First-principles data

Task: estimate the MS-B86bl result for the HgBiAs (11-20) surface [P3m1, trigonal] (10.2 Å slab) (remark: doubtful: it includes the strain energy of another functional's geometry).
Answer: surface formation energy 0.15 J/m2

Task: estimate the HSE06 hybrid DFT result for a neutral vacant Cu site in CaMg6Cu6 [P6/mmm, hexagonal] (39-atom simulation cell, with respect to the elemental phases) (remark: doubtful: it includes the strain energy of another functional's geometry).
Answer: ΔE_f 0.89 eV

Q: What does r2SCAN meta-GGA give for the RbMgCrBr6 (11-20) surface [P312, trigonal] (13.3 Å slab)?
A: The magnetization M is 0.33 μB/atom.

Q: What does HSE06+D3(BJ) give for a 2D sheet of Ta2W3S10 [Cm, monoclinic] (1 monolayer)?
A: The calculated E_g is 0.00 eV.

Q: What does MS1 give for a (100) film of Pt4Ni4Ga (about 8 Å thick (on the ordered crystal's own axes))?
A: The DOS within ~0.2 eV of E_F is 0.688 states/eV per atom, the electron spin polarization in an energy window around E_F is -34.33 % and the largest local spin magnetic moment μ_spin is 0.867 μ_B.

Task: estimate the mBEEF result for Ge replacing Sb in ScSbO4 [I41md, tetragonal] (1/4 substitution).
Answer: net magnetic moment of the simulation cell (spin only) 1 μ_B and largest local spin magnetic moment μ_spin 0.249 μ_B

Task: estimate the DFT (PBEsol) result for MnFe3Co [Cm, monoclinic].
Answer: softest optical mode frequency at q = 0 (negative if unstable) 163.7 1/cm

Q: What does r2SCAN meta-GGA give for the MgCdSe2 (010) surface [Cm, monoclinic] (4.3 Å slab)?
A: The E_vac − E_VBM is 6.37 eV.